{"compound": "BaLaMgTaN4", "space_group": "P21/c", "method": "DD-r²SCANH with spin-orbit coupling", "calculated band gap [eV]": 2.72}
{"compound": "SrV2O6", "space_group": "Pnma", "method": "HSE06 hybrid DFT", "calculated band gap [eV]": 4.33}
{"compound": "Ir2TaLi", "space_group": "Fm-3m", "method": "HSE06 hybrid DFT", "calculated band gap [eV]": 0.00}
{"compound": "Cs5TlSc2(BO3)4", "space_group": "P1", "method": "DD-r²SCANH with spin-orbit coupling", "calculated band gap [eV]": 6.31}